Task: estimate the r2SCAN result for a Ga atom (neighbours O at 1.83, 1.83 and 1.84 Å; H at 1.64 Å; nearest metal Zn at 2.93 Å; 1.64 Å from the defect) at an O vacancy holding one H (charge +1; as H on metal; the missing O was bonded to 1 Ga and 3 Zn; nearest metals Ga at 1.8 Å, Zn at 2.1 Å, Zn at 2.3 Å, Zn at 2.8 Å and Zn at 2.9 Å) in InGaZnO₄ quenched into the amorphous state at 270 K ps⁻¹ (remark: not checked against measurements; a learned potential made the glass; without the cell's charged background, about 0.2 eV higher per unit of positive charge; with the core hole its sign may differ).
Answer: initial-state Ga 1s binding energy relative to the average for gallium in the defect-free film -0.01 eV and initial-state gallium 1s core-electron binding energy minus that of the same atom without the defect 0.27 eV